Simulation summary

According to rev-vdW-DF2, CO on O/Ir(211) at an O precoverage of 3.7 atoms/nm² (supercell area of 1.09 nm²) has a shortest interfacial C–Ir bond, adsorbate C to surface Ir of 1.86 Å and a d(C–O) in the adsorbate of 1.15 Å.